DFT results

Crystal, Space group, Theory, Result
FeRb2Te2, Ibam, r2SCAN+rVV10, net moment 0.00 μB per atom
Ag2O5Te, Cc, r2SCAN, gap slope with pressure -14.1 meV/GPa; computed gap slope with log volume 1.25 eV; computed least direct gap slope with log volume 1.24 eV; hydrostatic bulk modulus 88.6 GPa